DFT results

When the (111) surface of Li2O [Fm-3m] (21.4 Å film) is calculated with HSE06@PBE, the computed lowest direct band-gap energy E_dir is 4.321 eV.
When the Al2PAs(11-20) surface [R3m, rhombohedral] (7.9 Å film) is calculated with PBE+D3(BJ), the computed lowest direct band-gap energy E_dir is 1.509 eV.
When the BaGa2As2(010) surface [P2_1/c, monoclinic] (10.1 Å film) is calculated with PBE0@PBE, the computed lowest direct band-gap energy E_dir is 1.948 eV.
We ran PBE0@PBE on GeSiO4 [Pmn2_1, orthorhombic] and found that its computed lowest direct band-gap energy E_dir is 5.616 eV.